DFT results

compound  case  theory  remark  result
reaction Ti(CH3CH(CH3)O)4* → Ti(CH3CH(CH3)O)3(CH3C(CH3)O)* + H* on Si-terminated C54-TiSi2(111) precovered with 4.4 I per nm²  1.82 nm² cell  harmonic transition-state theory on r2SCAN+rVV10//rev-vdW-DF2  the same calculation in rev-vdW-DF2 missed its lab check on clean surfaces' barriers; may be too fast, as any rise to the separated fragments isn't counted  log10 k_fwd (s⁻¹) at 200 °C -3.4; log10 k_fwd (s⁻¹) at 300 °C -0.9; log10 k_fwd (s⁻¹) at 400 °C 0.9; log10 of the unblocked reaction probability per gas-surface encounter at 300 °C (no blocking by the layer) -12.1
bond scission of adsorbed Rh(CH2CHCH2)3 that gives Rh(CH2CHCH2)2(CH2CHCH)* and H* on rhodium (111)  -  harmonic transition-state theory on optB88-vdW//rev-vdW-DF2  the same calculation in rev-vdW-DF2 missed its lab check on barriers; the barrier may be far too high, as the path may not begin at the reactant's lowest pose; it probably has a faster way to split  log10 k_fwd (s⁻¹) at 200 °C 1.5; log10 k_fwd (s⁻¹) at 300 °C 3.6; log10 k_fwd (s⁻¹) at 400 °C 5.1
reaction vtms* → Si(CH3)3* + CH2CH* on Al/Cu-terminated θ-CuAl2(101)  vtms: vinyltrimethylsilane, SiC5H12  harmonic transition-state theory on optB88-vdW//rev-vdW-DF2  the same calculation in rev-vdW-DF2 missed its lab check on barriers; the surface itself rearranges  log10 k_fwd (s⁻¹) at 200 °C -1.8; log10 k_fwd (s⁻¹) at 300 °C 0.6; log10 k_fwd (s⁻¹) at 400 °C 2.3; log₁₀(k_−1/s⁻¹), reverse step, per site with θ = 1 for each reacting adsorbate, T = 300 °C 1.5; log10 of the reactive sticking probability at 300 °C -9.1
MoF5(ads) → MoF4(ads) + F(ads) on tetragonal MoSi2(110) (Mo/Si termination)  -  harmonic transition-state theory on r2SCAN+rVV10//rev-vdW-DF2  the same calculation in rev-vdW-DF2 missed its lab check on barriers; it probably has a faster way to split  log10 k_fwd (s⁻¹) at 200 °C 9.3; log10 k_fwd (s⁻¹) at 300 °C 10.0; log10 k_fwd (s⁻¹) at 400 °C 10.5; log₁₀(k_−1/s⁻¹), reverse step, per site with θ = 1 for each reacting adsorbate, T = 300 °C 4.0; log10 of the reactive sticking probability at 300 °C 0.0